Relaxed structures from a DFT study of the aqueous cleavage of the Sn-O bond of Sn(OH)3-OSn(OH)3 (a cluster model of SnO2) by H3PO4; no further explicit waters

They can include metastable forms and fragments. Learned potentials proposed many of the starting structures.

The reactants' complex (9 H, 11 O, 1 P and 2 Sn atoms, singlet), relaxed in B3LYP-D4 in a continuum of water:
23
pbc="F F F"
O -0.811 -0.54 -2.129
Sn -1.451 -1.509 -0.515
O -2.413 0.04 0.294
O -2.595 -3.02 -1.038
O 0.037 -2.079 0.637
Sn 1.527 -0.975 1.328
O 2.775 -2.103 2.35
O 0.989 0.45 2.573
O 2.348 -0.03 -0.235
O -0.626 1.888 0.727
P -0.062 2.688 -0.517
O 1.485 2.414 -0.52
O -0.706 2.051 -1.802
O -0.324 4.142 -0.465
H -0.026 -0.948 -2.535
H -2.941 -0.198 1.076
H -2.701 -3.656 -0.307
H 3.044 -2.891 1.848
H 0.438 1.091 2.072
H 2.276 -0.547 -1.057
H -1.381 1.231 0.573
H 1.792 1.452 -0.44
H -0.674 1.048 -1.917

The products' complex (9 H, 11 O, 1 P and 2 Sn atoms, singlet), relaxed in B3LYP-D4 in a continuum of water:
23
pbc="F F F"
O 0.428 2.344 -1.579
Sn -0.187 2.236 0.277
O -2.022 1.485 0.484
O -0.035 4.091 0.927
O 0.908 0.971 1.377
Sn 1.146 -1.515 -1.349
O 0.795 -0.124 -2.711
O 2.487 -0.796 -0.11
O 1.632 -3.189 -2.254
O -1.527 -3.341 1.365
P -1.175 -1.948 1.02
O -2.441 -1.014 1.099
O -0.089 -1.388 2.02
O -0.621 -1.749 -0.432
H 0.524 1.451 -2.001
H -2.631 1.794 -0.21
H 0.108 -0.378 -3.351
H -0.444 4.209 1.802
H 2.057 -0.114 0.46
H 1.76 -3.918 -1.622
H 1.349 1.411 2.126
H -2.282 -0.048 0.847
H 0.262 -0.47 1.816

An intermediate (9 H, 11 O, 1 P and 2 Sn atoms, singlet), relaxed in B3LYP-D4 in a continuum of water:
23
pbc="F F F"
O -1.323 1.777 2.456
Sn -1.869 1.251 0.637
O -3.8 1.671 0.697
O -0.916 2.467 -0.639
O -1.693 -0.641 0.097
Sn 0.091 -1.466 -0.064
O -0.98 -3.209 -0.917
O 0.789 -2.783 1.228
O 1.067 -1.118 -1.77
O 3.121 1.287 1.61
P 2.16 1.144 0.493
O 2.885 0.523 -0.776
O 1.603 2.562 0.07
O 0.906 0.263 0.775
H -0.384 1.567 2.602
H -4.275 1.302 -0.066
H -1.062 2.209 -1.566
H -1.541 -3.026 -1.693
H 1.399 -2.355 1.853
H 1.291 -1.928 -2.259
H -0.43 -3.979 -1.15
H 2.3 -0.074 -1.328
H 0.662 2.557 -0.292

An intermediate (9 H, 11 O, 1 P and 2 Sn atoms, singlet), relaxed in B3LYP-D4 in a continuum of water:
23
pbc="F F F"
O -0.789 -2.811 -0.525
Sn 0.53 -1.834 -1.591
O 2.333 -1.715 -0.787
O 0.75 -2.312 -3.482
O -0.159 0.083 -1.372
Sn -0.97 0.913 0.469
O -1.786 1.763 2.337
O -2.134 -0.718 0.65
O -2.08 2.289 -0.449
O 0.812 2.044 0.654
P 1.596 1.009 1.557
O 2.821 0.418 0.738
O 0.487 -0.106 1.641
O 2.105 1.563 2.838
H -1.366 -2.147 -0.055
H 3.046 -1.94 -1.41
H -0.095 -2.575 -3.891
H -1.606 2.71 2.486
H -2.998 -0.581 0.226
H -1.958 2.242 -1.411
H 0.35 0.738 -1.886
H 2.614 -0.337 0.116
H -1.504 1.303 3.148

An intermediate (9 H, 11 O, 1 P and 2 Sn atoms, singlet), relaxed in B3LYP-D4 in a continuum of water:
23
pbc="F F F"
O 1.66 0.009 2.382
Sn -0.321 0.211 2.326
O -1.208 -1.537 1.937
O -1.108 0.895 3.998
O -0.802 1.197 0.709
Sn -0.622 0.473 -1.155
O -1.909 -1.196 -0.588
O -0.707 -0.562 -3.121
O -1.953 1.641 -2.055
O 1.015 -0.831 -0.787
P 2.148 0.19 -1.195
O 1.227 1.404 -1.612
O 2.949 0.561 0.124
O 3.111 -0.249 -2.237
H -0.843 0.016 -3.893
H -0.696 -2.315 2.216
H -0.631 1.676 4.33
H -1.866 -1.978 -1.166
H 0.044 -1.145 -3.336
H -2.297 2.298 -1.427
H 2.454 0.419 0.985
H -1.701 -1.5 0.352
H 2.057 0.325 3.212

An intermediate (9 H, 11 O, 1 P and 2 Sn atoms, singlet), relaxed in B3LYP-D4 in a continuum of water:
23
pbc="F F F"
O -2.109 -2.357 2.63
Sn -0.955 -1.05 1.736
O 0.99 -1.298 1.476
O -1.025 0.694 2.657
O -1.47 -0.786 -0.214
Sn -0.111 -0.16 -1.86
O 0.967 -1.723 -1.22
O -1.797 -0.267 -2.894
O 1.03 0.497 -3.378
O 0.431 2.655 1.506
P 1.197 2.135 0.22
O 2.206 1.008 0.695
O 0.102 1.448 -0.642
O 1.935 3.242 -0.422
H -2.059 -3.235 2.209
H 1.129 -1.651 0.556
H -1.906 0.93 2.998
H 1.813 -1.77 -1.697
H -1.636 -0.011 -3.818
H 1.902 0.787 -3.063
H -0.142 1.974 1.96
H 1.787 0.183 1.07
H -2.279 -1.246 -0.505
